Computed values

When Ir2Si [P-62m] is calculated with revTPSS (remark: doubtful: it includes the strain energy of another functional's geometry), the formation energy per atom is -0.37 eV per atom.

When Au4Mg3In5 [P-43m] is calculated with LDA, the formation energy per atom is -0.40 eV per atom.

We ran HSE03 on CaPtAsN [P4/nmm] and found that its calculated band-gap energy is 0.00 eV.

We ran PBEsol on MgCd3S2Se2 [R-3m] (remark: without LO-TO splitting) and found that its maximum zone-center phonon frequency (no LO-TO splitting) is 289 cm-1.

When L12 MnZn3 [Pm-3m] is calculated with HSE06 (remark: not the ground state), the lowest q = 0 optical phonon frequency ν_opt (minus sign if imaginary) is 133.6 cm-1.

When Fr4CuBr3 [Cmmm] is calculated with r2SCAN, the formation energy per atom is -1.37 eV per atom.

When MgVPd2 [P4/mmm] is calculated with mBEEF, the average volume per atom is 14.6 Å^3/atom.

We ran PET-OMat-S (machine-learned potential) on KTlTeSe4 [Cm] and found that its VRH shear modulus G is 8.10 GPa, its E_Hill is 20.96 GPa, its Poisson's ratio (Voigt–Reuss–Hill average) is 0.293, its polycrystalline P-wave velocity is 2.305 km/s, its speed of sound (shear waves, polycrystal) is 1.246 km/s and its Θ_D (elastic) is 131.5 K.

We ran PBEsol on Ta2Nb3Mn [R-3m] and found that its formation energy per atom is 0.04 eV per atom.

When YSc2GaO [P4/mmm] is calculated with r2SCAN+rVV10, the D(E) averaged from about 0.2 eV below to about 0.2 eV above E_F is 0.675 states/eV per atom.

When rock-salt HfC [Fm-3m] (+1% uniaxial strain along [110]) is calculated with HSE06, the calculated band-gap energy is 0.00 eV.

We ran HSE06 on BaSr3Pd [Pm-3m] and found that its calculated band-gap energy is 0.00 eV.

We ran TASK on BaSeI [Immm] and found that its calculated band-gap energy is 3.09 eV.

When SrHOI [P63mc] (biaxial ε_∥ = -1%, (0001) plane) is calculated with N12-SX, the calculated band-gap energy is 4.66 eV.

When Au2CuSn [R3m] (biaxial ε_∥ = -1.5%, (10-10) plane) is calculated with r2SCAN+D3(BJ)-ATM, the D(E) averaged from about 0.2 eV below to about 0.2 eV above E_F is 0.324 states/eV per atom, the mean magnitude of the group velocity on the Fermi surface is 9.984 10⁵ m/s and the average in-plane normal stress (+ tensile, − compressive) is -0.128 GPa.

We ran LDA on SnSi3 [Cmcm] (biaxial ε_∥ = -1%, (001) plane) and found that its calculated band-gap energy is 0.00 eV.

When MgLaAu2Zn2 [P-3m1] is calculated with SCAN+rVV10, the D(E) averaged from about 0.2 eV below to about 0.2 eV above E_F is 0.534 states/eV per atom.

When Ti2VMoN2 [Imm2] (-3% uniaxial strain parallel to [001]) is calculated with optPBE-vdW, the average volume per atom is 11.9 Å^3/atom.

When K2InBiCl6 [R3] is calculated with PBEsol, the Θ_D (elastic) is 135.0 K.

We ran MGGAC on ScGaAl2N4 [Pm] and found that its electron band mass is 0.30 mₑ.

We ran PBEsol on ZrSnO4 [Cmmm] and found that its average volume per atom is 12.4 Å^3/atom.

We ran PBEsol on InGaB2N3Sb [Cm] and found that its D(E) averaged from about 0.2 eV below to about 0.2 eV above E_F is 0.162 states/eV per atom.

When Cs2LiYI6 [Fm-3m] is calculated with WC (remark: without LO-TO splitting), the maximum zone-center phonon frequency (no LO-TO splitting) is 241 cm-1.

We ran LDA on YTlSTe [R3m] and found that its hole effective mass (harmonic mean over directions) is 0.254 mₑ, its VRH shear modulus G is 20.00 GPa, its E_Hill is 51.87 GPa, its c11 is 73.66 GPa and its c12 is 28.41 GPa.

When Sr2AuBi [Fm-3m] (on the lattice of Sr2AuSb) is calculated with HSE06, the calculated direct gap E_g,dir is 0.683 eV.

When MgPd5 [Cmmm] (at 3 GPa) is calculated with vdW-DF-cx, the D(E) averaged from about 0.2 eV below to about 0.2 eV above E_F is 1.001 states/eV per atom.

When MgZn3S2Se2 [R-3m] is calculated with r2SCAN, the lowest q = 0 optical phonon frequency ν_opt (minus sign if imaginary) is -50.42 cm-1.

We ran PBEsol on TaRuAs [F-43m] and found that its average volume per atom is 17.2 Å^3/atom.

When RbTaF3 [Pm-3m] (biaxial ε_∥ = -2.25%, (001) plane) is calculated with LDA, the lowest q = 0 optical phonon frequency ν_opt (minus sign if imaginary) is 88.92 cm-1.

When LuScIn [P4/nmm] (lattice parameters set to LaScIn values) is calculated with HISS, the calculated band-gap energy is 0.00 eV.

When Sc2GaN3 [P21/m] is calculated with PET-OMAD-S (machine-learned potential), the VRH shear modulus G is 115.4 GPa, the E_Hill is 292.2 GPa, the Poisson's ratio (Voigt–Reuss–Hill average) is 0.266, the polycrystalline P-wave velocity is 8.289 km/s, the speed of sound (shear waves, polycrystal) is 4.679 km/s and the Θ_D (elastic) is 705.6 K.

We ran PBEsol on Bi2ScAlO6 [R3] and found that its average volume per atom is 12.2 Å^3/atom.